First-principles data

crystal; symmetry; functional; bulk modulus [GPa]
monoclinic NiPd₆Se₄; P2₁; r2SCAN; 110
rhombohedral GeSb₂Po₂Te₂; R3̄m; r²SCAN+D4; 31